First-principles data

ωB97X-D3(BJ) gives gaseous WF3Cl3 (name: trichlorotrifluorotungsten) a largest ∠Cl–W–F of 180 °, a narrowest F–W–F angle of 89 ° and a largest fluorine–tungsten–fluorine bond angle of 178 °.